Simulation summary

Compound & Symmetry & Theory & Remark & Mixing enthalpy with respect to Immm Al$_{2}$GaP$_{3}$ and Immm Al$_{2}$GaN$_{3}$ [meV/atom] \\
\hline
GaAl$_{2}$PN$_{2}$ & C2 & HSE & doubtful: it includes the strain energy of another functional's geometry & 327.3 \\